First-principles data

Task: estimate the revPBE result for orthorhombic HfTi3(100) surface in Imm2 (7.5 Å film).
Answer: work function 2.52 eV

Q: What does DFT (PBEsol) give for a nanosheet of monoclinic Hf2ZrSe6 in C2/m (3 layers)?
A: The CBM depth below vacuum is 5.29 eV.

Task: estimate the DFT (PBE) result for wurtzite MgTe(10-10) surface (4.0 Å film).
Answer: CBM depth below vacuum 2.97 eV

Task: estimate the SCAN result for the (11-20) surface of CuPt-ordered In2PAs in R3m (6.3 Å film) (remark: doubtful: it includes the strain energy of another functional's geometry).
Answer: γ_surf 0.67 J m⁻²

Q: What does DFT-LDA give for the (110) surface of β-Y2Si2O7 in C2/m (16.3 Å film) (remark: doubtful: it includes the strain energy of another functional's geometry)?
A: The γ_surf is 1.23 J m⁻².

Task: estimate the DFT (PBE) result for an arsenic-for-selenium substitution in rock-salt PbSe (1 in 16).
Answer: unit-cell edge length a 6.203 Å, mean dopant-site bond length (CN = 6) 3.038 Å and volume change per atom -0.736 %

Task: estimate the PBE+D3 result for a neutral phosphorus vacancy (next to 3 Al and 1 Ga) in trigonal InGaAlP3 in P3m1 (36-atom cell) (remark: doubtful).
Answer: net μ_spin per cell 0.333 μB and highest spin magnetic moment among all atomic sites 0.106 μB

Task: estimate the DFT (PBEsol) result for Y2InCu in P4/mmm.
Answer: electronic density of states near the Fermi level (within about 0.4 eV) 0.861 states/eV per atom

Task: estimate the DFT (PBE) result for rhombohedral ZrTi2NbN4 in R3m (remark: doubtful: it includes the strain energy of another functional's geometry).
Answer: formation energy from the elements -1.56 eV atom⁻¹

Task: estimate the EAM (force field) result for TaW in Cmme.
Answer: average volume per atom 16.8 Å³ per atom

Q: What does SevenNet-l3i5 (machine-learned potential) give for YTiO3 in R3c?
A: The modulus of rigidity (Hill average) is 49.23 GPa, the polycrystalline Young's modulus (Hill) is 132.3 GPa, the frequency of the highest optical mode at Γ in the computed cell is 486.1 cm-1, the mixing energy relative to Y2O3 and Ti2O3 in the R-3c structure is 35.07 meV per atom, the Poisson's ratio νH in the Hill approximation is 0.344 and the vL (polycrystal) is 6.418 km s⁻¹.

Task: estimate the r2SCAN meta-GGA result for monoclinic Rb2Li2SeS in P21/m.
Answer: unit-cell edge length a 7.404 Å, unit cell dimension b 4.502 Å and cell length c 9.008 Å